At the r2SCAN+rVV10 level, the reaction O-H* + HfCp(NMe2)3 → O-Hf(C5H5)(NMe2)2* + HNMe2 (HfCp(NMe2)3 = (cyclopentadienyl)tris(dimethylamido)hafnium) at a full inhibitor layer of (dimethylamino)trimethylsilane (bound by SiMe3(NMe2) + H* → SiC3H9* + C2H7N; 2.8 per nm²), less one molecule per cell, on amorphous SiO2 with 4.1 OH per nm² (1.45 nm² cell) (remark: one patch of a glass that a learned potential made; the slab has a lower form) shows a transition-state Bader charge of the reacting O atom of -1.54 e, a transition-state Bader charge of the reacting H atom of 0.56 e, a transition-state Bader charge of the reacting Hf atom of 2.35 e and a transition-state Bader charge of the reacting N atom of -1.24 e.